{"formula": "IrInNa2S4", "sg": "R-3m", "case": "start: r²SCAN", "xc": "G0W0 from r2SCAN", "smallest vertical quasi-particle gap at the G₀W₀ level with an r²SCAN reference [eV]": 2.50, "offset of the smallest direct gap above the band gap in G0W0 starting from r2SCAN [eV]": 0.20}
{"formula": "Y2Ca2NaAsS4", "sg": "C2/m", "case": "start: r²SCAN", "xc": "G0W0 from r2SCAN", "smallest vertical quasi-particle gap at the G₀W₀ level with an r²SCAN reference [eV]": 1.93, "offset of the smallest direct gap above the band gap in G0W0 starting from r2SCAN [eV]": 0.23}
{"formula": "Ti2PoO6", "sg": "Pbcn", "case": "start: r²SCAN", "xc": "G0W0 from r2SCAN", "smallest vertical quasi-particle gap at the G₀W₀ level with an r²SCAN reference [eV]": 4.19, "offset of the smallest direct gap above the band gap in G0W0 starting from r2SCAN [eV]": 0.15}
{"formula": "Sr3NiO4", "sg": "I4/mmm", "case": "start: r²SCAN", "xc": "G0W0 from r2SCAN", "smallest vertical quasi-particle gap at the G₀W₀ level with an r²SCAN reference [eV]": 3.61, "offset of the smallest direct gap above the band gap in G0W0 starting from r2SCAN [eV]": 0.13}
{"formula": "ordered KGeTa0.5Nb0.5O5", "sg": "P-1", "xc": "G0W0 from r2SCAN", "smallest vertical quasi-particle gap at the G₀W₀ level with an r²SCAN reference [eV]": 5.42, "offset of the smallest direct gap above the band gap in G0W0 starting from r2SCAN [eV]": 0.10}
{"formula": "normal spinel Ga2MgO4", "xc": "G0W0 from r2SCAN", "smallest vertical quasi-particle gap at the G₀W₀ level with an r²SCAN reference [eV]": 6.01, "offset of the smallest direct gap above the band gap in G0W0 starting from r2SCAN [eV]": 0.00}